| crystal | space group | theory | result |
|---|---|---|---|
| Sc6P5S | C2/m, No. 12 | DFT-r2SCAN | density of states at the Fermi level 0.17 per eV per atom |
| C13H9N3O4Se | P-1, No. 2 | r²SCAN+rVV10 | hole effective mass at 7° from the normal to the ac plane 5.4 m_e; hole effective mass at 6° from [101] 13 m_e; hole effective mass at 19 degrees from the crystallographic a direction 28 m_e |